Experimentally, MgS (Fm-3m) has a density of 2.68 g/cm³ (pycnometry). According to DFT-r2SCAN, B4 MgS (initial structure: wurtzite) has a density of 2.073 g/cm³, a mean distance to the nearest neighbour of 2.446 Å, a lattice constant a of 4.022 Å, a lattice constant c of 6.446 Å and a shortest distance from Mg to another atom of 2.446 Å.
According to DFT-HSE06, Li3SbS3 (#148) (biaxially strained by -1% in the (0001) plane) has a calculated smallest direct gap of 3.085 eV.
At the DFT-PBEsol level, Ti5Te4 (#87) shows a density of states within about 0.2 eV of the Fermi level of 0.736 states/eV per atom.
At the DFT-HSE06 level, Mg4WTe3O16 (#5) shows a calculated smallest direct gap of 4.324 eV.
At the DFT-PBEsol level, InSnCu2 (#164) (P-3m1 ordering, 25% unlike pairs) shows a volume of 18.2 Å³ per atom.
According to DFT-HSE06, Mn2STe (#122) (remark: not the ground state) has a formation energy of -0.91 eV per atom.
At the DFT-r2SCAN level, La2Au6Al (#164) (uniaxial strain ε = +1.6% along [0001]) shows a mean transverse strain of -0.716 %.
At the PET-OMAD-S (machine-learned potential) level, Hf4SiC3 (#194) shows a formation energy of -0.95 eV per atom.
At the DFT-PBEsol level, BeMg2Zn2SeTe4 (#8) shows a volume of 27.6 Å³ per atom.
At the DFT-r2SCAN level, Ba6Cr3O14 (P3) shows a density of 5.077 g/cm³, a mean distance to the nearest neighbour of 1.980 Å, a lattice constant a of 9.446 Å, a lattice constant c of 5.096 Å and a mean distance from the Cr site to its first shell of neighbours of 1.785 Å.
According to HSE06+D3, CO2 (#167) (at 0.5 GPa) has a mean electron effective mass of 0.70 electron masses.
According to HSE06+D3(BJ), C3H6N8 (#2) (biaxially strained by +2% in the (001) plane) has a calculated smallest direct gap of 5.380 eV.